Computed values

[r²SCAN] TaSi5C6 in P3m1, No. 156, neutral Si antisite on the Ta site, 48-atom cell: density of electronic states g(E) within roughly 0.4 eV on either side of the Fermi level = 0.101 states/eV per atom
[GGA-PBE] Ca3Cu2O4Cl2 in I4/mmm, No. 139 (remark: doubtful): density of electronic states g(E) within roughly 0.4 eV on either side of the Fermi level = 0.146 states/eV per atom
[GGA-PBEsol] Ba2CaOsO6 in Fm-3m, Rb substituting for Ba, 1 in 8 (remark: not the ground state; doubtful): density of electronic states g(E) within roughly 0.4 eV on either side of the Fermi level = 0.451 states/eV per atom, DOS spin polarization near EF = 40.44 %
[r²SCAN] InAu3O2 in Pmma, No. 51: density of electronic states g(E) within roughly 0.4 eV on either side of the Fermi level = 0.155 states/eV per atom